Simulation summary

Q: What does PET-MAD-S 1.6 (machine-learned potential) give for AuGaNSr (space group P4/nmm)?
A: The second-order elastic constant C44 is 33.20 GPa and the Poisson's ratio from the Hill-averaged bulk and shear moduli is 0.391.

Q: What does HSE give for GaIrMgRu (space group F-43m)?
A: The second-order elastic constant C44 is 111.1 GPa, the Poisson's ratio from the Hill-averaged bulk and shear moduli is 0.284, the polycrystalline P-wave velocity is 5.319 km s⁻¹, the polycrystalline shear wave velocity is 2.922 km s⁻¹ and the θ_D from elastic constants is 402.6 K.